Computed values

AsBBa₃O₃ (P6₃/mmc, no. 194), (0001) surface by r²SCAN+rVV10 (remark: may be polar) → specific surface energy 0.79 J/m^2
BInNdPd₄Rh₂ (P4mm, no. 99), (111) surface by r2SCAN → specific surface energy 1.66 J/m^2
ErMo₂NaO₈ (I4̄, no. 82), (100) surface by r2SCAN → specific surface energy 0.94 J/m^2
S₃Sc₄ (I4̄3d, no. 220), (110) surface by r2SCAN → specific surface energy 0.98 J/m^2
Dy₂PdTb (Pnma, no. 62), (010) surface by r2SCAN → specific surface energy 1.12 J/m^2
In₅NaS₈ (R3̄m, no. 166), (101̄4) surface by r²SCAN+rVV10 → specific surface energy 0.56 J/m^2
BiInMnO₅ (Pbam, no. 55), (001) surface by r²SCAN+U → specific surface energy 0.77 J/m^2
P (P1̄, no. 2), (12̄0) surface by r²SCAN+rVV10 → specific surface energy 0.14 J/m^2
AgZn2AlTe4 (I-4), (100) surface by r2SCAN → specific surface energy 0.63 J/m^2
Na6CdI8 (Fm-3m), (110) surface by r2SCAN → specific surface energy 0.18 J/m^2
HfAsH (P-6m2), (11-22) surface by r²SCAN+rVV10 → specific surface energy 1.91 J/m^2
wurtzite-derived CdGeN₂, (110) surface by r2SCAN (remark: may be polar) → specific surface energy 1.67 J/m^2
L12 FePd₃, (110) surface by r2SCAN → specific surface energy 1.86 J/m^2
C₃HfTi₅ (C2/m, no. 12), (111̄) surface by r2SCAN → specific surface energy 2.65 J/m^2
Ti5O (C2/c), (11-2) surface by r2SCAN → specific surface energy 2.24 J/m^2
Al₄Mn₃ (Immm, no. 71), (110) surface by r2SCAN → specific surface energy 1.37 J/m^2